Calculations on the gas-phase dissociative ionization e⁻ + Pt(CO)2(CNMe) → Pt(CO)(CNMe)⁺ + CO + 2 e⁻ (CNMe: methyl isocyanide) with ωB97M-V//ωB97X-D3(BJ) (remark: not checked against measurements; far from the other functionals) yield a 0 K thermochemical limit for the reaction of 8.44 eV.
With r²SCAN+rVV10, we obtain for monoclinic (P21/c) Hf0.5Zr0.5O2 with Mo on 12.5% of the cation sites and compensating vacancies on 6.25% of the cation sites (stress-free, one quasi-random Zr14Hf12Mo4O64 cell) a mean Bader net atomic charge on molybdenum of 2.82 e, a mean Bader net atomic charge on hafnium of 2.72 e, a mean Bader net atomic charge on zirconium of 2.68 e and a mean Bader net atomic charge on oxygen of -1.27 e.
Calculations on the reaction CH3OH* → CH3O* + H* on Rh(111) precovered with 9.9 CO per nm² (1.01 nm² cell) with r²SCAN+rVV10//rev-vdW-DF2 (remark: not checked against measurements; the slab's lower magnetic state isn't used) yield a ΔEr (each adsorbed species calculated separately) of 0.34 eV.
Calculations on the reaction Al(CH3CH(CH2)CH3)(N(CH3)2)* → Al(N(CH3)2)* + CH3CH(CH2)CH3* on Al/Sc-terminated Al3Sc(111) with rev-vdW-DF2 (remark: the barrier may be too low, as DFT didn't follow the whole path) yield a dTS(Al-C), breaking bond of 2.81 Å, a modulus of the imaginary harmonic frequency of the transition structure on a rigid slab of 87 cm⁻¹, a transition-state net Bader charge of the adsorbate of -1.06 e and a ZPE correction to the forward barrier of -0.03 eV.